Calculated properties

| Compound | System | Method | Bond length from Hf to the ligand's alcohol O [Å] | Bond length from Hf to the ligand's alcohol OH [Å] | Length of the shortest Hf–OH bond [Å] | max. hafnium–hydroxide bond length r(Hf–OH) [Å] | Hf–OH₂ distance [Å] |
|---|---|---|---|---|---|---|---|
| [Hf(C2H5O2)(OH)3(H2O)] species in an aqueous medium | distorted octahedral, singlet, ligand bound by 1 alcohol O and 1 alcohol OH, protonated at coordinated alcohol O; ligand, in any protonation state: ethylene glycol | B3LYP-D4/C-PCM with no outer waters | 2.048 | 2.353 | 2.022 | 2.034 | 2.364 |